DFT results

r²SCAN run on NbHfSi4C6 (Cm) finished: density = 5.349 g/cm³, mean distance to the nearest neighbour = 1.927 Å, lattice constant a = 5.550 Å, lattice constant b = 9.796 Å, lattice constant c = 5.543 Å, β of the conventional cell = 110.1 °